Simulation summary

Within DFT-r2SCAN, an In atom (bonded to 6 O; 3.62 Å from the defect) at an O vacancy holding one H (charge +1; as H on metal; the missing O was bonded to 1 In, 1 Ga and 2 Zn; nearest metals Zn at 1.7 Å, Zn at 1.9 Å, Ga at 2.2 Å, In at 2.5 Å and Zn at 3.1 Å) in low-density a-InGaZnO4 (ρ = 4.75 g/cm³) (remark: such values missed their lab check, which had only other elements; a learned potential made the glass; the sign means little, as η is near 1) is found to have a quadrupole coupling C_Q of ¹¹⁵In of -176 MHz and a field-gradient asymmetry η of 0.99.